Calculated properties

According to HSE, Ti2Ni4SnGa (P4/mmm) has a calculated E_gap of 0.00 eV.
At the LDA level, GeC2O4 (C2/c) (remark: doubtful: it includes the strain energy of another functional's geometry) shows a formation energy from the elements of -1.31 eV atom⁻¹.
According to GGA-PBEsol, Nd3FeSn (Pm-3m) (in the unit cell of Sc3FeSn) has an average distance from each atom to its closest neighbor of 2.561 Å and an average Nd-site bond length (2 nearest neighbors) of 2.365 Å.
At the GLLB-SC level, cubic cesium silver antimony chloride shows a calculated E_gap of 2.28 eV.
According to PET-OMat-S (machine-learned potential), NiTi2Te4 (C2/m) has a Hill shear modulus of 32.26 GPa, a Hill Young's modulus E_H of 82.66 GPa, a ν_H of 0.281, a polycrystalline longitudinal sound velocity of 3.927 km s⁻¹, a transverse sound velocity v_t of the polycrystalline aggregate of 2.167 km s⁻¹ and a Debye temperature from elastic wave velocities of 253.0 K.
According to PET-OMat-S (machine-learned potential), Au2MgSiS3Se (Cm) has a Hill shear modulus of 14.50 GPa, a Hill Young's modulus E_H of 37.64 GPa, a ν_H of 0.297, a polycrystalline longitudinal sound velocity of 2.983 km s⁻¹, a transverse sound velocity v_t of the polycrystalline aggregate of 1.602 km s⁻¹ and a Debye temperature from elastic wave velocities of 187.8 K.
At the r²SCAN level, AgC2N3 (Pnma) (+3% biaxial strain in the (001) plane) (remark: doubtful) shows a hole conductivity effective mass (directional harmonic mean) of 1.206 mₑ.
According to GGA-PBE, Tb3Sc2Mn9Si7 (Pm) has an atomic volume of 15.7 Å³/atom.
At the r2SCAN+D4 level, MgCd3O4 (Cmmm) (atomic ordering with Imma symmetry) shows an atomic volume of 12.1 Å³/atom.
At the GGA-PBEsol level, BaCoGa6 (P4/mmm) (under 5 GPa) shows a mean density of states in a window of roughly ±0.2 eV centred on E_F of 0.432 states/eV per atom.
At the BEEF-vdW level, RhSn (R-3m) shows a calculated E_gap of 0.00 eV.
According to HSE, PtHgF6 (R-3) (-1.6% uniaxial strain along [0001]) has an atomic volume of 15.1 Å³/atom.
At the r²SCAN level, Al2GaSb2As (I4mm) shows a density of 5.566 g/cm³, an average distance from each atom to its closest neighbor of 2.707 Å, a cell length a of 3.948 Å, a length of lattice vector c of 16.92 Å and an average Sb-site bond length (6 nearest neighbors) of 2.840 Å.
At the GGA-PBEsol level, Gd2Co2B3C (P1) (under 6 GPa) shows a largest Gd–ligand distance in the first coordination shell of 3.069 Å and a ΔV/V_0 of -3.633 %.
According to r2SCAN+rVV10, Pt2VS6 (C2/m) (in the unit cell of Pt2TaS6) has a mean density of states in a window of roughly ±0.2 eV centred on E_F of 0.468 states/eV per atom, a spin polarisation near the Fermi level of 85.90 % and a maximum local spin moment of 1.288 μ_B.
At the M06-HF level, Pb2HfO4 (I4/mmm) (under 12 GPa) shows a calculated smallest direct gap of 8.975 eV.